Calculations on Ti8V2Co in C2/m with r2SCAN yield a mean Bader basin volume (Ti) of 14.2 Å³, a mean Bader basin volume (V) of 19.3 Å³ and a mean Bader basin volume (Co) of 23.1 Å³.
With r2SCAN, we obtain for TiAs in P6_3/mmc a mean Bader basin volume (Ti) of 10.3 Å³ and a mean Bader basin volume (As) of 24.2 Å³.
With r²SCAN+rVV10, we obtain for BaSn2O4H2 in P2_1/m a mean Bader basin volume (Ba) of 25.4 Å³, a mean Bader basin volume (Sn) of 25.1 Å³, a mean Bader basin volume (O) of 16.4 Å³ and a mean Bader basin volume (H) of 2.6 Å³.
With r2SCAN, we obtain for Y3RuZn8 in R3m a mean Bader basin volume (Y) of 15.8 Å³, a mean Bader basin volume (Ru) of 22.4 Å³ and a mean Bader basin volume (Zn) of 17.1 Å³.
With r²SCAN+rVV10, we obtain for SnTl4Se3 in I4/mcm a mean Bader basin volume (Tl) of 26.7 Å³, a mean Bader basin volume (Sn) of 24.5 Å³ and a mean Bader basin volume (Se) of 30.3 Å³.
With r²SCAN+rVV10, we obtain for HfCdK2Te4 in P2/m a mean Bader basin volume (K) of 22.3 Å³, a mean Bader basin volume (Cd) of 20.1 Å³, a mean Bader basin volume (Hf) of 15.5 Å³ and a mean Bader basin volume (Te) of 45.4 Å³.
With r²SCAN+rVV10, we obtain for C9H12O4 in P1 a mean Bader basin volume (C) of 7.9 Å³, a mean Bader basin volume (H) of 6.1 Å³ and a mean Bader basin volume (O) of 15.2 Å³.
Calculations on CuCr2O7·2H2O in P2_1/c with r²SCAN+U+rVV10 yield a mean Bader basin volume (Cu) of 9.0 Å³, a mean Bader basin volume (Cr) of 7.2 Å³, a mean Bader basin volume (O) of 15.5 Å³ and a mean Bader basin volume (H) of 1.7 Å³.
Calculations on FeIr2 in I4/mmm with r2SCAN yield a mean Bader basin volume (Fe) of 9.5 Å³ and a mean Bader basin volume (Ir) of 15.6 Å³.
Calculations on WCaBa2O6 in C2/m with r2SCAN yield a mean Bader basin volume (Ba) of 22.9 Å³, a mean Bader basin volume (Ca) of 10.9 Å³, a mean Bader basin volume (W) of 8.4 Å³ and a mean Bader basin volume (O) of 13.9 Å³.
Calculations on ZrIrZnAl in F-43m with r2SCAN yield a mean Bader basin volume (Zr) of 12.9 Å³, a mean Bader basin volume (Ir) of 28.0 Å³, a mean Bader basin volume (Zn) of 14.7 Å³ and a mean Bader basin volume (Al) of 8.2 Å³.
With r2SCAN, we obtain for Ga6NiCo5 in Cmmm a mean Bader basin volume (Co) of 11.9 Å³, a mean Bader basin volume (Ni) of 12.1 Å³ and a mean Bader basin volume (Ga) of 11.6 Å³.
With r2SCAN, we obtain for Mg3PdO2(BO3)2 in C2/m a mean Bader basin volume (Mg) of 4.6 Å³, a mean Bader basin volume (Pd) of 11.0 Å³, a mean Bader basin volume (B) of 1.5 Å³ and a mean Bader basin volume (O) of 13.4 Å³.
With r²SCAN+rVV10, we obtain for SnVSe4 in C2/m a mean Bader basin volume (Sn) of 16.6 Å³, a mean Bader basin volume (V) of 10.3 Å³ and a mean Bader basin volume (Se) of 28.1 Å³.
With r2SCAN, we obtain for ZrY in Cmcm a mean Bader basin volume (Y) of 21.1 Å³ and a mean Bader basin volume (Zr) of 34.7 Å³.
Calculations on Pu2NaRb3Se6 in C2/m with r²SCAN+rVV10 yield a mean Bader basin volume (Rb) of 28.6 Å³, a mean Bader basin volume (Na) of 9.9 Å³, a mean Bader basin volume (Pu) of 20.3 Å³ and a mean Bader basin volume (Se) of 39.1 Å³.
With r2SCAN, we obtain for Ir3MnV2 in Cmmm a mean Bader basin volume (V) of 9.0 Å³, a mean Bader basin volume (Mn) of 9.8 Å³ and a mean Bader basin volume (Ir) of 18.1 Å³.
Calculations on InTcPa in C2/m with r2SCAN yield a mean Bader basin volume (Pa) of 23.1 Å³, a mean Bader basin volume (Tc) of 20.9 Å³ and a mean Bader basin volume (In) of 22.3 Å³.
With r2SCAN, we obtain for Mo5W3 in Amm2 a mean Bader basin volume (W) of 16.6 Å³ and a mean Bader basin volume (Mo) of 15.2 Å³.
With r2SCAN, we obtain for CaAu2Al5 in Immm a mean Bader basin volume (Ca) of 14.3 Å³, a mean Bader basin volume (Au) of 37.0 Å³ and a mean Bader basin volume (Al) of 12.5 Å³.
With r2SCAN, we obtain for SnIn5 in R32 a mean Bader basin volume (In) of 26.1 Å³ and a mean Bader basin volume (Sn) of 29.0 Å³.
With r2SCAN, we obtain for InZn2Y5 in I4/mcm a mean Bader basin volume (Y) of 20.4 Å³, a mean Bader basin volume (Zn) of 32.5 Å³ and a mean Bader basin volume (In) of 45.3 Å³.
With r2SCAN, we obtain for Sc14HfTi in Amm2 a mean Bader basin volume (Sc) of 20.3 Å³, a mean Bader basin volume (Hf) of 48.9 Å³ and a mean Bader basin volume (Ti) of 34.6 Å³.
Calculations on AgCu2La5 in I4/mcm with r2SCAN yield a mean Bader basin volume (La) of 28.9 Å³, a mean Bader basin volume (Cu) of 25.0 Å³ and a mean Bader basin volume (Ag) of 34.7 Å³.